{"formula": "pristine InP (110) facet", "case": "surface In atom (bonded to 3 P, and to Cl of the adsorbate; 0.3 Å below the adsorbate-free surface's top heavy atom) beside the adsorbed product of the step TiCl4 → TiCl3* + Cl*, coverage 0.68 × 10¹⁴ cm⁻²", "xc": "r2SCAN on r2SCAN+rVV10 geometries", "remark": "the product may have lower forms", "Bader charge of In (ground state) [e]": 1.09, "Bader charge of In (with the core hole, counting its charge) [e]": 1.27}
{"formula": "amorphous InGaZnO4 with 6.9 OH per nm²", "case": "surface In atom (bonded to 4 O, and to O of the adsorbate; 0.7 Å below the adsorbate-free surface's top heavy atom) beside the adsorbed product of the step O-In(acac)2* + H2O → O-In(OH)(acac)* + Hacac (earlier: In(acac)3 binds at O-H and loses acac as Hacac), coverage 0.86 per nm²", "xc": "r2SCAN on r2SCAN+rVV10 geometries", "remark": "one small patch, and a learned potential made the glass; the surface is metastable, as it has a lower form; the product may have lower forms", "Bader charge of In (ground state) [e]": 1.93, "Bader charge of In (with the core hole, counting its charge) [e]": 2.39}
{"formula": "CoSi2", "sg": "Fm-3m", "case": "cleavage through a sheet of In on Si sites in the (111) plane, fluorite-type structure, 2.05 In per nm² or 1 per 4 primitive cells of the plane, neutral cell, cut between atomic planes 1.53 Å apart, with Si outermost on both sides, with In on the relaxed surface after cleaving", "xc": "r2SCAN meta-GGA", "Bader charge of In [e]": 0.44, "shortest In-Co distance [Å]": 2.608, "height of In above the outermost host atom [Å]": 0.81}